At the PBEsol ΔSCF on r2SCAN+rVV10 geometries level, a C atom (bonded to 3 H and N; one of 3 alike) of intact adsorbed NMe3 on Ru(0001) with one hcp-bound O atom per four top-layer Ru atoms (2×2 periodicity) (adsorbed at a surface density of 0.99 × 10¹⁴ per cm²) (remark: not checked against measurements) shows a core-level C 1s binding-energy shift (relative to C bonded to 3 H and N in gaseous NMe3, after adding the adsorbate-free surface's work function) of -0.74 eV. According to scalar-relativistic PBE0, the Cd + Te system (two neutral atoms in free space) (lowest state found, E(AB) − E(A) − E(B)) (remark: not checked against measurements) has an interaction energy (1.4 Å apart) of 48.34 eV, an interaction energy (1.5 Å apart) of 31.43 eV, an interaction energy (1.6 Å apart) of 20.35 eV, an interaction energy (1.8 Å apart) of 8.060 eV, an interaction energy (2 Å apart) of 2.557 eV and an interaction energy (2.2 Å apart) of 0.212 eV. According to r²SCAN, BaTiO3 in P4mm, tetragonal (tetragonal perovskite structure, in shear on (001) along [010], other stresses relaxed) (remark: in r2SCAN the structure is unstable, or nearly so, even before it's strained) has a true shear stress (at 1.4% shear strain) of 0.90 GPa, a true shear stress (at 1.92% shear strain) of 1.48 GPa, a true shear stress (at 2.4% shear strain) of 2.05 GPa, a true shear stress (at 3.5% shear strain) of 3.16 GPa, a true shear stress (at 7% shear strain) of 6.49 GPa and a true shear stress (at 10.5% shear strain) of 8.97 GPa. At the HSE level, a silicon monovacancy near the interface of SiO2 with the (110) face of silicon (1.0 Å into the Si from interface 1, at a site bonded to 1 O + 3 Si) (remark: one site in one model; includes a wider rearrangement of the stack; this method missed its lab check) shows a transition level above valence band of Si (+1/0) of 0.11 eV, a transition level below conduction band of Si (+1/0) of 1.02 eV, a transition level above valence band of amorphous SiO2 (+1/0) of 3.64 eV, a transition level below conduction band of amorphous SiO2 (+1/0) of 3.83 eV, a transition level above valence band of Si (0/-1) of 1.12 eV and a transition level below conduction band of Si (0/-1) of 0.01 eV. At the optB88-vdW//rev-vdW-DF2 level, the formation of C* and O* from CO* on Rh(111) already covered by 9.9 CO per nm² (periodic surface cell of 1.01 square nanometres) (remark: not checked against measurements) shows a reaction energy (each species adsorbed separately) of 1.71 eV. According to RPBE//rev-vdW-DF2, HCl* + * → Cl* + H* on W(110), with * a surface site (remark: the saddle is mainly another motion than the bond's breaking) has an activation barrier from the adsorbed reactant of 0.01 eV and an energy of the transition state relative to the gas-phase reactant of 0.08 eV. According to r2SCAN+rVV10, ruthenium cluster (n = 2) on a bare alpha-phase MoO3(010) substrate (most favorable stacked or standing-up configuration) (remark: may include a change of the surface itself; an atom lies within the surface) has a shortest Ru-Ru distance within the cluster of 2.59 Å, a shortest distance to a surface O atom of 1.95 Å, a net Bader charge on the cluster of 1.91 e, a net Hirshfeld spin moment on the cluster of 0.0 μB and an adhesion energy against the free cluster frozen in this shape (positive if bound) of 6.31 eV. According to optB88-vdW//rev-vdW-DF2, H2 on Si-terminated tetragonal MoSi2(112) (remark: the same calculation in rev-vdW-DF2 missed its lab check on binding energies) has a harmonic free energy of adsorption at 10 Pa (200 °C) of 0.62 eV, a harmonic free energy of adsorption at 10 Pa (300 °C) of 0.75 eV and a harmonic free energy of adsorption at 10 Pa (400 °C) of 0.88 eV. At the LAK ΔSCF on r2SCAN geometries level, an O atom (neighbours In at 2.03 Å (which has 5 O), In at 2.03 Å (3 O), In at 2.12 Å (5 O); 2.92 Å from the defect) at an O vacancy holding one H (charge +1; as H on metal; the missing O was bonded to 1 In and 2 Zn; nearest metals In at 1.8 Å, Zn at 2.1 Å, Zn at 2.7 Å, In at 3.6 Å and In at 3.6 Å) in amorphous oxide of In and Zn in the atomic ratio 5:1 (remark: not checked against measurements; a learned potential made the glass; without the cell's charged background, about 0.2 eV higher per unit of positive charge) shows a core-level O 1s binding-energy shift (relative to its element's mean in the defect-free film) of 0.53 eV. At the r2SCAN ΔSCF on HSE06 geometries level, a Si atom (bonded to 4 C at 1.85 to 1.91 Å; 4.8 Å from the defect's centre; 5.8 Å into the 4H-SiC from the interface at the Si face (0001) of 4H-SiC) at interstitial H (charge -1; 2.5 Å into the 4H-SiC from the interface at the Si face (0001) of 4H-SiC) in a stack of nitrided SiO2 on the polar faces of 4H-SiC (remark: atoms' shifts narrowly missed their lab check; one small model of the interface; the frozen core made Si's shifts 12% too large in test molecules) shows a core-level Si 2p binding-energy shift (relative to the mean line inside the 4H-SiC without the defect) of -0.48 eV. According to r²SCAN, an In atom (bonded to 5 O; to 6 O without the defect; 2.47 Å from the defect) at an O vacancy holding one H (charge +1; as H on metal; the missing O was bonded to 3 In and 1 Zn; nearest metals Zn at 1.8 Å, In at 2.1 Å, In at 2.4 Å, In at 2.5 Å and Ga at 3.6 Å) in a-InGaZnO4 (remark: not checked against measurements; a learned potential made the glass; without the cell's charged background, about 0.2 eV higher per unit of positive charge; with the core hole its sign may differ) has an initial-state In 1s binding-energy shift (relative to its element's mean in the defect-free film) of 0.27 eV and an initial-state In 1s binding-energy shift (relative to the same atom without the defect) of 0.39 eV. According to r2SCAN on HSE06 geometries, C_Si–Zn_Si in diamond cubic Si (charge 0, spin 1, about C3v symmetry, nucleus: Si with 4 Si at 2.36 to 2.37 Å, 3.85 Å from the atom with the most spin, mean of 3 alike) has a net spin on the atom (in its Voronoi cell) of 0.022 electrons. According to transition-state theory on rev-vdW-DF2//r2SCAN+rVV10, the reaction O-H* + Ti(NMe2)4 → O-Ti(NMe2)3* + HNMe2 (Ti(NMe2)4 = tetrakis(dimethylamido)titanium) at a full inhibitor layer of aniline (bound by aniline + OH* → C6H6N* + H2O; 2.7 per nm²) on amorphous TiO2 with 4.1 OH per 100 Å² of surface (1.46 nm² surface unit cell, gas-phase pressure of 10 Pa) (remark: not checked against measurements; a surface atom is drawn up, over an unknown barrier; one patch of a glass that a learned potential made; the top may be a constrained point on the way into the layer; with estimated vibrations) has a log10 of the net rate per site in s⁻¹, ignoring competing reactions (150 °C) of -3.1, a log10 of the net rate per site in s⁻¹, ignoring competing reactions (250 °C) of -3.8 and a log10 of the net rate per site in s⁻¹, ignoring competing reactions (350 °C) of -4.3. According to r²SCAN, an O atom (bonded to 3 In; to 4 In without the defect; 3.21 Å from the defect) at an O vacancy (charge +2; the missing O was bonded to 4 In; nearest metals In at 2.2 Å, In at 2.5 Å, In at 2.9 Å, In at 3.0 Å and In at 3.6 Å) in amorphous In2O3 (remark: not checked against measurements; a learned potential made the glass; without the cell's charged background, about 0.2 eV higher per unit of positive charge; with the core hole its sign may differ) has an initial-state O 1s binding-energy shift (relative to its element's mean in the defect-free film) of 0.01 eV and an initial-state O 1s binding-energy shift (relative to the same atom without the defect) of -0.12 eV. According to GGA-PBEsol, Ni_Si in 4H-SiC (hexagonal Si position in the 4H lattice, charge q = -1, 3 unpaired e⁻) (remark: its small supercell probably lowers the symmetry; from a small supercell, whose images affect the defect strongly) has an on-site force constant of Ni (softest direction) of 13.3 eV/Å², an on-site force constant of Ni (intermediate direction) of 13.4 eV/Å² and an on-site force constant of Ni (stiffest direction) of 14.0 eV/Å². According to RPBE on rescaled r2SCAN geometries, a free-standing 1.07 nm thick (100) film of Cu in Fm-3m (6 atomic layers, with 7.8 O atoms/nm² adsorbed in an ordered layer on the top face, 300 K, current along [011]) (remark: not checked against measurements) has a ballistic conductance per width (Fermi level shifted by -0.2 eV) of 10.9 G₀/nm, a ballistic conductance per width (Fermi level shifted by -0.1 eV) of 11.2 G₀/nm, a ballistic conductance per width (Fermi level shifted by +0.1 eV) of 11.7 G₀/nm and a ballistic conductance per width (Fermi level shifted by +0.2 eV) of 10.6 G₀/nm. At the transition-state theory on ωB97M-V//r2SCAN+rVV10 level, the reaction Ge-H* + SiH2Cl2 → Ge-Cl* + SiH3Cl on Si0.5Ge0.5(100)-(2×1), with one H on each dimer atom (1.22 nm² cell, gas at 10 Pa) (remark: r2SCAN+rVV10 missed its lab check on sticking probabilities; one random arrangement of the alloy) shows a Arrhenius activation energy of the reaction from the adsorbed state (250 °C) of 1.52 eV, a log10 of the rate constant of the reaction from the adsorbed state in s⁻¹ (250 °C) of -2.4, a log10 of the reverse rate constant in s⁻¹ (250 °C) of -0.3 and a log10 of the reaction probability per collision (250 °C) of -15.5. According to HSE, H_i in cubic BAs (lowest-energy configuration for each charge state) (remark: not checked against measurements) has a lowest principal value of the elastic dipole (positive if it expands the crystal) (charge -1, Fermi level at the valence band top) of 3.4 eV, a middle principal value of the elastic dipole (positive if it expands the crystal) (charge -1, Fermi level at the valence band top) of 3.4 eV and a highest principal value of the elastic dipole (positive if it expands the crystal) (charge -1, Fermi level at the valence band top) of 10.6 eV. At the PBE0-D3(BJ)//ωB97X-D3(BJ) level, the gas-phase DEA reaction Ge2H4 + e⁻ → GeH2GeH + H⁻ (parent molecule: digermene) (remark: not checked against measurements) shows a thermochemical threshold energy at 0 K of 2.12 eV. At the LC-ωPBE-D3(BJ)/SMD//B3LYP-D4 level, H3O⁺-mediated hydrolysis of the Si–O bond of the SiO_xN_y model cluster Si(OSiH3)2(NH2)-OSiH3 in water (3 additional explicit H₂O, etchant at 1 mol L⁻¹, associative reaction path) (remark: this method missed its lab check; in ωB97M-V/SMD it lies below a neighboring minimum, so is no barrier from that side) shows a Gibbs energy of the third transition state relative to the separated reactants (H transfer, 25 °C) of 13.8 kJ/mol. According to DFT-LDA, wz-GaN:Mg,Ta with 16.7% Mg and 8.33% Ta as percentages of all cation sites (fully relaxed, single Ga36Mg8Ta4N48 SQS) (remark: not checked against measurements) has a lattice constant a of 3.207 Å and a lattice constant c of 5.167 Å. According to RPBE//rev-vdW-DF2, the reaction CH3CH(CH3)O* → CH3C(CH3)O* + H* on Ir(111) (remark: not checked against measurements) has a reaction energy (each species adsorbed separately) of -0.04 eV. At the r2SCAN+rVV10 level, bis(cyclopentadienyl)dihydridomolybdenum adsorbed on a full inhibitor layer of acetic acid (bound by AcOH → C2H3O* + O* + ½ H2; 3.9 per nm²), less one molecule per cell, on clean (110) facet of Mo (1.54 nm² periodic slab model) shows a shortest distance from the molecule's H to the surface's Mo of 1.90 Å, a shortest distance from the molecule's Mo to an inhibitor's O of 2.10 Å, a height of the precursor's Mo above the undisturbed layer's top heavy atom of -0.4 Å and a net Bader charge of the adsorbed molecule of 0.25 e. According to transition-state theory on optB88-vdW//r2SCAN+rVV10, the reaction Hf(NMe2)4 → Hf(NMe2)3* + NMe2* (Hf(NMe2)4 = tetrakis(dimethylamido)hafnium) at a full inhibitor layer of acetic acid (bound by AcOH → C2H3O2* + ½ H2; 6.8 per nm²), less one molecule per cell, on bare Co(0001) (1.47 nm² cell, gas at 10 Pa) (remark: not checked against measurements; from a constrained structure, not a true saddle; the product can fall back, so it assumes a further step that takes 1 s; the top may be a constrained point on the way into the layer; with estimated vibrations) has a log10 of the net rate per site in s⁻¹, ignoring competing reactions (150 °C) of -7.0, a log10 of the net rate per site in s⁻¹, ignoring competing reactions (250 °C) of -9.2 and a log10 of the net rate per site in s⁻¹, ignoring competing reactions (350 °C) of -10.7. At the r2SCAN+rVV10 level, the reaction O-SiMe3* + WF6 → O-WF5* + SiMe3F (inhibitor's displacement; following O-H* + SiMe3(NMe2) → O-SiMe3* + HNMe2; the grafted Si is bonded to one O of the surface) on low-cristobalite SiO2(101) with 4.9 single silanol groups per square nanometre (1.63 nm² simulation cell) shows a Bader charge of the reacting O atom at the transition state of -1.49 e, a Bader charge of the reacting Si atom at the transition state of 2.98 e, a Bader charge of the reacting W atom at the transition state of 3.45 e and a Bader charge of the reacting F atom at the transition state of -0.73 e. According to HSE, Ru_Hf in m-HfO2 (charge 0, spin 1, about C1 symmetry, nucleus: O with 3 Hf at 2.15 to 2.28 Å and 1 Ru at 2.19 Å, 2.19 Å from the atom with the most spin) has an isotropic ¹⁷O hyperfine coupling a of -4.80 MHz, an axial ¹⁷O hyperfine coupling b (A∥ = a + 2b) of -2.03 MHz, a quadrupole coupling eQVzz/h of ¹⁷O of -2.79 MHz, a field-gradient asymmetry η of 0.26, a net spin on the atom (in its Voronoi cell) of 0.025 electrons and a net s spin on the atom (in its PAW sphere) of 0.001 electrons. At the DFT-LDA level, the monoclinic P21/c polymorph of HfO2 doped with aluminum (12.5% of metal sites, each cation plane normal to the polar phase's b axis filled before the adjacent one is started) and compensated by oxygen vacancies (3.12% of oxygen sites) (relaxed lattice, Hf28Al4O62 simulation cell) (remark: not checked against measurements) shows an energy relative to the polar Pca21 phase of -45.2 meV per formula unit. At the ωB97M-V without VV10//ωB97X-D3(BJ) level, gaseous NiBr(NH2) (name: amidobromonickel) (remark: not checked against measurements) shows a mean static electronic polarizability of 9.62 Å³. According to r2SCAN-D4//ωB97X-D3(BJ), the gas-phase ion-pair formation e⁻ + Fe(C2Me2)(CO)3 → Fe(C2Me2)(CO)2⁻ + CO⁺ + e⁻ (C2Me2: 2-butyne) (remark: not checked against measurements; the double hybrid and the other functionals disagree) has a thermochemical threshold energy at 0 K of 13.89 eV. At the LAK on r2SCAN geometries level, an O atom (bonded to 3 In and 1 Zn; 3.23 Å from the defect) at an O vacancy holding one H (charge -1; as H on metal; the missing O was bonded to 2 In and 2 Zn; nearest metals Zn at 1.9 Å, In at 2.1 Å, In at 2.1 Å, Zn at 2.5 Å and In at 3.2 Å) in amorphous oxide with a metal composition of In:Ga:Zn = 5:1:6 (remark: such values missed their lab check; a learned potential made the glass; it may ionize in a larger cell; metals trap two of the electrons, and in HSE06 such forms are almost never as stable as charge +1) shows a quadrupole coupling C_Q of ¹⁷O of -2.10 MHz. According to GGA-PBEsol, Ti-site-substituted SrTiO3 in the perovskite structure (7 Sn per 8 f.u.) (one stress-free SQS supercell, P-1 symmetry, a_pc ≤ b_pc ≤ c_pc) (remark: not checked against measurements) has a lattice constant a of 4.020 Å, a lattice constant b of 4.025 Å, a lattice constant c of 4.028 Å, a volume per formula unit of 65.17 Å³, a mean bond angle at the anions that join octahedra of 157.6 degrees and a largest deviation of a cell angle from 90° of 0.1 degrees. At the ωB97M-V//ωB97X-D3(BJ) level, gaseous RhCl(OH)⁻ (anion of: chloro(hydroxo)rhodium) shows a ground-state spin multiplicity of 3.